Simulation summary

As on the Ga site near the interface of Al2O3 on As-terminated In0.5Ga0.5As(001), 2.3 Å deep in In0.5Ga0.5As, interface 1, top As-terminated In0.5Ga0.5As(001)/Al2O3 interface by TASK (remark: one site in one model; a metastable level in HSE06; the same calculation in HSE06 missed its lab check) => transition level above valence band of In0.5Ga0.5As (-1/-2) 0.71 eV